1. bare Pd(111), surface Pd atom (bonded to 9 Pd, and to C and Ru of the adsorbate; 0.1 Å above the adsorbate-free surface's top heavy atom) beside intact adsorbed Ru(EtCp)2, coverage 0.95 per nm²: r²SCAN on r²SCAN+rVV10 geometries (remark: partly dissociated, with a bond stretched by over 18%) Bader charge on Pd in the ground state 0.01 e, Q_Bader of Pd (final state, incl. core-hole charge) 0.21 e